Formula & Symmetry & System & expt. & Functional & Remark & Result \\
\hline
HfTiO4 & P21 & +0.5% uniaxial strain along [100] & - & PET-MAD-S 1.6+D3(BJ) (machine-learned potential) & - & V/N 10.6 Å³ per atom \\
Al$_{2}$GaScN$_{4}$ & #6 & (001) in-plane biaxial strain of +0.8% & - & GGA-PBE & without LO-TO splitting & maximum zone-center phonon frequency (no LO-TO splitting) 687 cm⁻¹ \\
AlCuRuW & #47 & at a pressure of 5 GPa & - & WC & - & calculated band gap 0.00 eV \\
potassium antimonide & #194 & at a pressure of 1 GPa & K3Sb (hexagonal, Na3As type, P63/mmc) at ambient pressure: density 2.36 g/cm³ (X-ray density); K3Sb (α, P63/mmc) at ambient pressure: a = 6.03, c = 10.69 Å & r²SCAN & - & lattice parameter a 5.952 Å; unit-cell parameter c 10.51 Å; mass density 2.462 g/cm3; average nearest-neighbor distance 3.464 Å; minimum first-shell distance around Sb 3.436 Å; distance from Sb to its farthest first-shell neighbor 3.854 Å \\
CdBaOSe & #63 & - & - & GGA-PBE & - & mass density 5.977 g/cm3; average nearest-neighbor distance 2.505 Å; lattice parameter a 4.273 Å; unit-cell parameter b 13.92 Å; unit-cell parameter c 6.441 Å; mean Cd-site bond distance (CN = 2) 2.223 Å \\
Al$_{2}$In$_{4}$As$_{5}$Sb & #8 & - & - & PET-OMAD-S (machine-learned potential) & - & V/N 27.3 Å³ per atom \\
AgTi$_{2}$ & #139 & (001) in-plane biaxial strain of -1% & - & PET-OMat-S (machine-learned potential) & - & strain energy E$_{s}$ 1.110 meV atom⁻¹; average of the two in-plane principal stresses (tension taken as positive) -1.005 GPa \\
V$_{6}$LiO$_{15}$F & #38 & - & - & PBE+U & - & lattice parameter a 3.634 Å; unit-cell parameter b 10.09 Å; unit-cell parameter c 15.56 Å \\
MnPbO$_{4}$ & #14 & - & - & PBE+U & - & max. atomic spin moment m$_{s}$ 1.170 Bohr magnetons \\
VTa$_{3}$ & #10 & (001) in-plane biaxial strain of +1.6% & - & PET-OMAD-S (machine-learned potential) & - & strain energy E$_{s}$ 3.289 meV atom⁻¹; average of the two in-plane principal stresses (tension taken as positive) 2.048 GPa \\
LaAlO3 & Imma & +1.2% biaxial strain in the (001) plane & unstrained LaAlO3 (amorphous): band gap 5.6 eV & r²SCAN & - & calculated band gap 4.26 eV \\
AlGaAs$_{2}$ & #31 & - & - & HSE06@PBE & - & calculated band gap 1.75 eV \\